- Co6TaW (Pmm2, orthorhombic): PBEsol+DMFT calculated band gap 0.00 eV
- Co2Fe (C2/m, monoclinic), (001) surface plane, t_film = 7.9 Å: hybrid DFT (HSE06) calculated band gap 0.00 eV
- MoNi2 (P6/mmm, hexagonal), (11-20) surface plane, t_film = 10.1 Å: hybrid DFT (HSE06) calculated band gap 0.00 eV
- Zn3SeTe2 (Cc): HISS+SOC calculated band gap 2.21 eV